Calculated properties

DFT (LDA) run on Si-substituted Pbca Hf₀.₅Zr₀.₅O₂ (antipolar orthorhombic), Si/(all cations) = 6.25%, clamped to the polar phase's (111) plane at +3% biaxial strain, in its own lowest orientation, one quasi-random Hf15Zr15Si2O64 cell (remark: not checked against measurements) finished: shortest edge of the pseudocubic cell = 5.039 Å, middle edge of the pseudocubic cell = 5.063 Å, longest edge of the pseudocubic cell = 5.226 Å
ωB97M-V/SMD//B3LYP-D4 run on the second transition state in the aqueous cleavage of the Si-O bond of Si(OH)3-OB(OH)2 (a cluster model of borosilicate glass) by acid hydrolysis with H3O⁺, 3 further explicit waters, etchant at 1 mol/L, associative path; at this point: Si-O breaks and H transfer finished: Si-O Wiberg bond order (bond to the leaving group) = 0.30, intrinsic atomic orbital charge on the central Si = 1.90 e, intrinsic atomic orbital charge on the leaving O = -0.70 e
DFT (r2SCAN) run on amorphous multicomponent oxide with In, Ga and Zn cations in a mole ratio of 2:1:2, O atom (bonded to 2 In and 2 Zn; 3.43 Å from the defect) at interstitial H (charge -1; as a hydroxyl; nearest metals Zn at 2.5 Å, In at 2.6 Å, Ga at 2.6 Å, Zn at 2.6 Å and Zn at 2.7 Å) (remark: not checked against measurements; a learned potential made the glass; it may ionize in a larger cell; metals trap two of the electrons, and in HSE06 such forms are almost never as stable as charge +1; without the cell's charged background, about 0.2 eV higher per unit of positive charge; with the core hole its sign may differ) finished: initial-state O 1s binding-energy shift (relative to its element's mean in the defect-free film) = 0.17 eV, initial-state O 1s binding-energy shift (relative to the same atom without the defect) = -0.12 eV
ωB97M-V without VV10//ωB97X-D3(BJ) run on gaseous ZnCl2(NHMe2), name: dichloro(dimethylamine)zinc (remark: not checked against measurements) finished: mean static electronic polarizability = 13.0 Å³
r2SCAN-D4/SMD//B3LYP-D4 with no outer waters run on aqueous conversion of [Hf(H3SiO4)(OH)(H2O)5]²⁺ (distorted pentagonal bipyramidal, singlet, ligand bound by 1 O, protonated at O ×3) to [Hf(H3SiO4)(OH)(H2O)4]²⁺ (octahedral, singlet, ligand bound by 1 O, protonated at O ×3), balanced by liquid water; ligand, in any protonation state: silicate (remark: not checked against measurements) finished: standard Gibbs energy change at 25 °C = 7.8 kJ/mol
r2SCAN+rVV10 run on amorphous TiO₂ surface with an OH density of 4.1 nm⁻², reaction O-H* + Mo(NMe2)4 → O-Mo(NMe2)3* + HNMe2 (Mo(NMe2)4 = tetrakis(dimethylamido)molybdenum), 1.46 nm² cell (remark: one patch of a glass that a learned potential made) finished: H-N distance at the transition state (a bond that the reaction forms) = 1.49 Å, Mo-O distance at the transition state (a bond that the reaction forms) = 2.29 Å, O-H distance at the transition state (a bond that the reaction breaks) = 1.07 Å, Mo-N distance at the transition state (a bond that the reaction breaks) = 2.12 Å, lower bound on the transition state's imaginary frequency = 327 cm-1, zero-point correction to the transition-state energy (relative to the separated reactants) = 0.14 eV
one-shot HSE06 on r2SCAN+rVV10 orbitals and geometries run on vacuum-separated HfO₂ (001) slab containing 6 cation planes and constructed from the non-centrosymmetric orthorhombic structure (space group Pca2_1), polar axis c, with 1 × (O replaced by 2 Cl) on each face per 26 Å² cell, faces named by its polarization as cut (remark: not checked against measurements) finished: energy of the crystal that it was cut from relative to the bulk monoclinic (P21/c) phase = 71.9 meV per cation
harmonic transition-state theory on rev-vdW-DF2 run on reaction Al(iPr-amd)I* → AlI* + iPr-amd* on Al-terminated θ-CuAl2(001), iPr-amd: N,N'-diisopropylacetamidinate (remark: this method missed its lab check on barriers) finished: log10 of the forward rate constant in s⁻¹ (200 °C) = 7.7, log10 of the forward rate constant in s⁻¹ (300 °C) = 8.8, log10 of the forward rate constant in s⁻¹ (400 °C) = 9.5, log10 of the backward rate constant in s⁻¹ (300 °C, per site at unit coverages) = 8.1
RPBE run on Mn_Si substitutional defect at the (110) twin boundary in MnP-type NiSi, one solute atom per 0.68 nm² (remark: not checked against measurements; the fracture surfaces are metastable) finished: Rice-Wang change in the work of separation per solute atom (negative if embrittling) (solute left where the cleavage finds it) = 0.24 eV
B2GP-PLYP-D3(BJ)//ωB97X-D3(BJ) run on the gas-phase dissociation AlClBr2 → AlClBr + Br (remark: not checked against measurements) finished: bond dissociation energy at 0 K = 4.17 eV
r2SCAN+rVV10 run on short-circuited TiC(001)/KNbO₃(001)/TiC(001) heterostructure with KNbO₃ in the tetragonal P4mm phase, 16 cation planes thick, ending in NbO2 below and KO above, rock-salt TiC strained to fit the film, abrupt single-domain model, polarized toward the top interface (remark: not checked against measurements; the electrode is strained by up to 8.1%; carriers spilled into the film in r2SCAN+rVV10, so barriers and fields reflect a pinned band edge, not the interface) finished: out-of-plane zero-field polarization of the structure in the film's middle = 26.8 μC/cm²
optB88-vdW//r2SCAN+rVV10 run on a-Si₃N₄ slab terminated by NH₂ (4.3 nm⁻²) and NH (4.3 nm⁻²), reaction [C5H7O2]* + WCl5 → Cl* + [C5H7O2]WCl4 at a full inhibitor layer of acetylacetone (enol) (bound by Hacac + NH2* → C5H7O2* + NH3; 3.4 per nm²), less one molecule per cell,, 1.16 nm² cell (remark: not checked against measurements; its edge-sharing tetrahedra may be unusually reactive; one patch of a glass that a learned potential made; the slab has a lower form) finished: transition-state energy (relative to the separated reactants) = 1.59 eV, activation barrier (from the adsorbed state) = 3.47 eV, reaction energy (from the separated reactants to the adsorbed products) = -0.44 eV, reaction energy (from the separated reactants to the separated products) = -0.85 eV
CCSD(T)//ωB97X-D3(BJ) run on gas-phase ion-pair formation e⁻ + dmbd → CH3C(CH2)C(CH)CH3⁺ (rearranged) + H⁻ + e⁻, parent molecule: 2,3-dimethyl-1,3-butadiene (remark: not checked against measurements) finished: thermochemical threshold energy at 0 K = 10.36 eV
DFT (r2SCAN) run on cubic diamond (C), hydrogen–carbon complex (Hᵢ–Cᵢ), charge -1, Cs symmetry, local vibrational mode: the 5th highest of 7 found about its light atoms, mostly of atoms other than the defect's H and C finished: isotope shift of the harmonic wavenumber (¹³C in place of ¹²C at a C 1.31 Å from the defect's C) = -33.3 cm-1
PBEsol + non-self-consistent spin-orbit coupling on rescaled r2SCAN geometries run on RhSi (P2₁3), isolated 0.54 nm thick (111) slab, 8 atomic layers, unlike faces with the top one Rh-terminated and cut 0.81 Å above the next Si layer, 300 K, current along [1-21] (remark: not checked against measurements) finished: ballistic conductance per width = 2.53 G₀/nm, ballistic conductance per cross-sectional area = 0.363 ×10¹⁵ S/m², ratio to the bulk's ballistic conductance per area = 3.65, ratio to the bulk's conductivity (at the same constant relaxation time) = 2.39
RPBE//rev-vdW-DF2 run on MoCl₄ adsorbed on O-precovered Mo(110) with 10.7 O atoms per nm², 1.12 nm² cell (remark: the same calculation in rev-vdW-DF2 missed its lab check on clean surfaces; it may split as it lands; a ligand has nearly left the adsorbed molecule; an adsorbed state may be short-lived; the layer has a lower arrangement that the search missed) finished: change in adsorption energy from the clean surface (positive if weaker) = 3.22 eV
r2SCAN+rVV10//rev-vdW-DF2 run on CH₂C(C)CC(CH)CH(ads) on Ru(101̄5) (remark: the same calculation in rev-vdW-DF2 missed its lab check) finished: formation energy (against CH4(g) and H2(g)) = 7.91 eV
DFT (r2SCAN) run on amorphous oxide of Ga and Zn in the atomic ratio 1:5, O atom (bonded to 4 Zn; 2.65 Å from the defect) at interstitial H (charge +1; as a hydroxyl; nearest metals Zn at 2.4 Å, Zn at 2.6 Å, Zn at 2.6 Å, Zn at 3.0 Å and Ga at 3.0 Å) (remark: such values missed their lab check; a learned potential made the glass) finished: quadrupole coupling C_Q of ¹⁷O = 3.12 MHz, field-gradient asymmetry η = 0.31
RPBE//rev-vdW-DF2 run on *MoO(NH)Cl → *MoO(HCl)N on β-Mo₂N(001) (Mo/N termination) finished: activation barrier from the adsorbed reactant = 2.47 eV
HSE06-D3(BJ)//r2SCAN+rVV10 run on H-terminated Si(111), reaction H* + H* → H2(g) (recombinative desorption) at two neighbouring top atoms (Si-H and Ge-H), 1.15 nm² cell (remark: r2SCAN+rVV10 missed its lab check on barriers) finished: activation barrier = 2.16 eV, reverse barrier (from the adsorbed products) = 0.15 eV, overall barrier (largest rise from any state to a later one, desorption included) = 2.16 eV
DFT-PBEsol run on zinc blende Al₀.₈₃Sc₀.₁₇N doped with 8.33% La on the cation sites, stress-free, one quasi-random Al36Sc8La4N48 cell (remark: not checked against measurements) finished: lattice constant a = 4.546 Å
DFT (r2SCAN) run on amorphous InGaZnO4 of low density (5.24 g/cm³), O atom (bonded to 2 In and 1 Zn; 3.60 Å from the defect) at an O vacancy (charge 0; the missing O was bonded to 2 In and 2 Zn; nearest metals In at 1.7 Å, Zn at 1.9 Å, In at 2.1 Å, Zn at 2.1 Å and Ga at 3.4 Å) (remark: not checked against measurements; a learned potential made the glass; with the core hole its sign may differ) finished: initial-state O 1s binding-energy shift (relative to its element's mean in the defect-free film) = -1.07 eV, initial-state O 1s binding-energy shift (relative to the same atom without the defect) = -0.33 eV
DFT (r2SCAN) run on theta-Al₂O₃ (C2/m), vacancy–fluorine complex (V_Al–F_O), in its lowest form at each charge (remark: the supercell may bias an open shell's anisotropy; not checked against measurements) finished: lowest principal value of the elastic dipole (positive if it expands the crystal) (charge -1, Fermi level at the valence band top) = -14.6 eV, middle principal value of the elastic dipole (positive if it expands the crystal) (charge -1, Fermi level at the valence band top) = -4.2 eV, highest principal value of the elastic dipole (positive if it expands the crystal) (charge -1, Fermi level at the valence band top) = 5.5 eV
RPBE//rev-vdW-DF2 run on (110)-oriented Mo₃Al surface (Pm3̄n), outer planes as cut: Mo2/Mo2/Mo2/Al2 at depths of 0.0/0.9/1.8/2.6 Å (remark: not checked against measurements) finished: work function = 3.7 eV